Computed values

## Sr2PbGe2 in Cmmm
r2SCAN results
E_form: -0.64 eV atom⁻¹

## LaCu2Al9 in I41/amd
r2SCAN results
E_form: -0.23 eV atom⁻¹